{"compound": "F2 Ga2 O4 Si1", "space_group": "Pnma, #62", "method": "r2SCAN", "theoretical density [g/cc]": 4.83, "cohesive energy E_c [eV/atom]": 5.26}
{"compound": "Be1 Mg1 N4 Si2", "space_group": "Pc, #7", "method": "r2SCAN", "theoretical density [g/cc]": 3.19, "formation energy ΔE_cp relative to the most competing phases [meV per atom]": 41, "cohesive energy E_c [eV/atom]": 5.59}